crystal  symmetry  system  functional  remark  result
sinoite (Si$_2$N$_2$O)  -  substitutional B impurity at the Si site, charge 0, spin 1/2, about C1 symmetry, nucleus: Si with 1 O at 1.61 Å and 3 N at 1.69 to 1.81 Å, 1.81 Å from the atom with the most spin, mean of 2 alike  PBEsol on HSE06 geometries  -  spin density integrated over the atom's Voronoi cell 0.001 electrons
β-Si$_3$N$_4$  -  interstitial N, charge -2, spin 1/2, about C1 symmetry, nucleus: Si with 5 N at 1.77 to 1.86 Å, 1.79 Å from the atom with the most spin  DD-PBE0 on HSE06 geometries  this charge is never the stable one  spin density integrated over the atom's Voronoi cell -0.003 electrons
monoclinic HfO2  P21/c  interstitial W, charge +3, spin 1/2, about C1 symmetry, nucleus: W with 7 O at 2.03 to 2.28 Å and 1 Hf at 2.52 Å, part of the defect and with the most spin  DD-PBE0 on HSE06 geometries  -  spin density integrated over the atom's Voronoi cell 0.615 electrons
diamond cubic Si  Fd-3m  Al on Si's site next to Zn on Si's site, charge 0, spin 1/2, about Cs symmetry, nucleus: Si with 4 Si at 2.36 to 2.37 Å, 3.82 Å from the atom with the most spin, mean of 2 alike  PBEsol on HSE06 geometries  the cell is far too small for this state  spin density integrated over the atom's Voronoi cell 0.014 electrons
4H-SiC  -  substitutional W impurity at the Si site, 4H polytype, charge 0, spin 1, on the quasi-cubic site of Si, about C3v symmetry, nucleus: W with 4 C at 2.02 to 2.07 Å, part of the defect and with the most spin  PBEsol on HSE06 geometries  -  spin density integrated over the atom's Voronoi cell 1.228 electrons
α-quartz SiO$_2$  -  interstitial Si, charge +1, spin 1/2, about C1 symmetry, nucleus: Si with 2 O at 1.61 to 1.85 Å and 1 Si at 2.30 Å, part of the defect and with the most spin  r²SCAN on HSE06 geometries  the state is in doubt  spin density integrated over the atom's Voronoi cell 0.570 electrons
cubic BN  -  substitutional C impurity at the B site, charge 0, spin 1/2, about C3v symmetry, nucleus: C with 3 N at 1.46 Å, part of the defect and with the most spin  r²SCAN on HSE06 geometries  this charge is never the stable one  spin density integrated over the atom's Voronoi cell 0.552 electrons
hexagonal La$_2$O$_3$  -  vacancy on the O sublattice, charge -1, spin 1/2, on the O site with 6 La at a mean 2.73 Å, about C3v symmetry, nucleus: La with 7 O at 2.37 to 2.82 Å, with the most spin, mean of 3 alike  HSE06 hybrid DFT  this charge is never the stable one; the defect's images may have set the spin's place  spin density integrated over the atom's Voronoi cell 0.079 electrons; integrated p spin density inside the atomic PAW sphere 0.003 electrons; d-projected spin magnetization within the atom's PAW sphere 0.034 electrons; f-orbital spin population in the atom's PAW sphere 0.009 electrons
zinc-blende Si$_{0.5}$Ge$_{0.5}$  -  vacancy on the Ge sublattice, an ordered alloy, charge -3, spin 1/2, about C2v symmetry, nucleus: Si with 3 Ge at 2.47 to 2.56 Å and 1 Si at 2.73 Å, with the most spin, mean of 2 alike  PBEsol on HSE06 geometries  a lower, rearranged state exists; the state is in doubt  spin density integrated over the atom's Voronoi cell 0.142 electrons
ordered Hf$_{0.5}$Zr$_{0.5}$O$_2$  Pc  substitutional Cu impurity at the Hf site, polar orthorhombic phase, Hf and Zr in alternate (001) planes, charge 0, spin 3/2, about C1 symmetry, nucleus: Zr with 7 O at 2.03 to 2.29 Å, 3.62 Å from the atom with the most spin  DD-PBE0 on HSE06 geometries  a lower, rearranged state exists  spin density integrated over the atom's Voronoi cell 0.005 electrons
HfSiO4  I41/amd  vacancy of Hf, charge +2, spin 1, about C2 symmetry, nucleus: Si with 4 O at 1.62 to 1.63 Å, 3.38 Å from the atom with the most spin  HSE06 hybrid DFT  the state is in doubt  spin density integrated over the atom's Voronoi cell -0.001 electrons; integrated p spin density inside the atomic PAW sphere -0.001 electrons; d-projected spin magnetization within the atom's PAW sphere 0.001 electrons
ZnGaInO$_4$  P2/m  complex of a substitutional Hf impurity at the In site and a vacancy on the Zn sublattice, Ga and Zn ordered in rows, charge 0, spin 1/2, on the In site with 6 O at a mean 2.19 Å, about C1 symmetry, nucleus: In with 6 O at 2.11 to 2.24 Å, 4.75 Å from the atom with the most spin  DD-PBE0 on HSE06 geometries  this charge is never the stable one  spin density integrated over the atom's Voronoi cell 0.000 electrons
GaN  -  complex of interstitial N and interstitial N, charge +1, spin 1/2, about C1 symmetry, nucleus: Ga with 4 N at 1.85 to 2.01 Å and 2 Ga at 2.72 to 2.73 Å, 1.85 Å from the atom with the most spin  DD-PBE0 on HSE06 geometries  -  spin density integrated over the atom's Voronoi cell 0.008 electrons
GaAs  -  complex of a vacancy on the As sublattice and interstitial H, charge +1, spin 1/2, about Cs symmetry, nucleus: As with 4 Ga at 2.45 Å, 6.22 Å from the atom with the most spin  r²SCAN on HSE06 geometries  this charge is never the stable one  spin density integrated over the atom's Voronoi cell 0.018 electrons